DFT results

- Ru(0001) with adsorbed RuCl₂: optB88-vdW//rev-vdW-DF2 (remark: the same calculation in rev-vdW-DF2 missed its lab check) formation energy (against Ru(s), HCl(g) and H2(g)) -1.84 eV
- MoHCp(CO)2 adsorbed on Mo(110): RPBE//rev-vdW-DF2 (remark: the same calculation in rev-vdW-DF2 missed its lab check; some starts fell apart, so it may be short-lived) formation energy (against Mo(s), CH4(g), H2O(g) and H2(g)) 7.26 eV
- amorphous Ni₆₀Nb₄₀ with an Nb vacancy, average over sites: RPBE on r2SCAN geometries (remark: not checked against measurements; a learned potential made the glass; only 2 sites gave a value; sites were chosen for an easy hop of the host's atom) formation energy (against bulk Nb) 2.28 eV
- SiClF on Si-terminated h-MoSi₂(10-11): optB88-vdW//rev-vdW-DF2 (remark: the same calculation in rev-vdW-DF2 missed its lab check; some starts fell apart, so it may be short-lived) formation energy (against HF(g), SiH4(g), HCl(g) and H2(g)) -2.96 eV
- hydrogen–vacancy complex (one H in V_O) in amorphous InGaZnO₄ quenched at a rate of 270 K ps⁻¹, averaged over 4 sites coordinated by 2 In and 2 Zn, EF at the CBM, referenced to ½O₂ and ½H₂: HSE06 (remark: a learned potential made the glass; not checked against measurements) formation energy (charge +1) 3.07 eV
- Rh(211) with adsorbed CC(O)O: rev-vdW-DF2 (remark: this method missed its lab check) formation energy (against CH4(g), H2O(g) and H2(g)) 2.60 eV
- CHCCH adsorbed on the N-terminated (10-11) surface of ε-TaN: optB88-vdW//rev-vdW-DF2 (remark: the same calculation in rev-vdW-DF2 missed its lab check) formation energy (against CH4(g) and H2(g)) 2.62 eV
- Co(CO)(NO) on Co/Si-terminated CoSi(100) with 15.4 preadsorbed Si atoms per nm², surface cell area 1.17 nm²: optB88-vdW//rev-vdW-DF2 (remark: the same calculation in rev-vdW-DF2 missed its lab check on clean surfaces; the surface itself rearranges; the layer rearranges into a higher form than its reference, and a lower one may exist) formation energy (against Co(s), CH4(g), H2O(g), NH3(g) and H2(g)) 2.67 eV, change in adsorption energy from the clean surface (positive if weaker) 0.06 eV
- Cu(111) with adsorbed CH₂NCH: RPBE//rev-vdW-DF2 (remark: the same calculation in rev-vdW-DF2 missed its lab check) formation energy (against CH4(g), NH3(g) and H2(g)) 4.91 eV